Simulation summary

According to GFN1-xTB (tight binding), tetragonal ordered PbS₀.₂₅Te₀.₇₅ (P4/mmm) (+2% [001] uniaxial strain, lateral dimensions fixed) has a strain energy Es of 10.22 meV/atom and a σ (uniaxial, tension positive) of 5.500 GPa.
At the MACE-MPA-0 (machine-learned potential) level, SiO2 (P6322) (-2% uniaxial strain along [1-100]) shows a strain energy Es of -0.122 meV/atom and a σ (uniaxial, tension positive) of -1.756 GPa.
According to MACE-MPA-0 (machine-learned potential), Co2NiGa3 (P4/mmm) (-0.5% biaxial strain in the (001) plane) (remark: doubtful: it relaxed to a cell whose proportions differ from the given one's by over 8%) has a strain energy Es of 0.286 meV/atom and an average of the two in-plane principal stresses (tension taken as positive) of -0.745 GPa.
According to PBEsol, SnNb2O6 (C2/c) (+3% biaxial strain in the (001) plane) has a strain energy Es of 14.13 meV/atom and an average of the two in-plane principal stresses (tension taken as positive) of 5.881 GPa.